Computed values

gaseous [(CuCl)2]⁻ (doublet, rearranged, anion of: copper monochloride dimer) was studied in ωB97X-D3(BJ), where its minimum Hirshfeld atomic charge q(Cu) equals -0.22 e, its most positive Cu net atomic charge by Hirshfeld partitioning equals 0.14 e, its minimum Hirshfeld atomic charge q(Cl) equals -0.53 e, its most positive Cl net atomic charge by Hirshfeld partitioning equals -0.39 e, its lowest Hirshfeld spin population among the copper atoms equals 0.07 and its max. Hirshfeld spin on any one Cu atom equals 0.85. gaseous [(Cu(iPr-amd))2]⁺ (doublet, cation of: (N,N'-diisopropylacetamidinato)copper dimer) was studied in ωB97X-D3(BJ), where its minimum Hirshfeld atomic charge q(Cu) equals 0.49 e, its most positive Cu net atomic charge by Hirshfeld partitioning equals 0.50 e, its Hirshfeld charge on each N,N'-diisopropylacetamidinato ligand equals 0.00 e, its lowest Hirshfeld spin population among the copper atoms equals 0.41, its max. Hirshfeld spin on any one Cu atom equals 0.42 and its Hirshfeld spin population on each N,N'-diisopropylacetamidinato ligand equals 0.09.